Calculated properties

BiSb$_2$Sc$_4$ (space group I$\bar{4}$2d, no. 122) was studied in r2SCAN meta-GGA, where its ΔE$_f$ equals -0.9 eV atom⁻¹.